First-principles data

## TaSnSe₂ in #187, uniaxially strained by -1.5% along [11̄00]
MACE-MPA-0 (machine-learned potential) results
volume per atom: 23.9 A^3/atom

## Nb2ZnC in P63/mmc, -1% biaxial strain in the (10-10) plane
WC results
volume per atom: 14.1 A^3/atom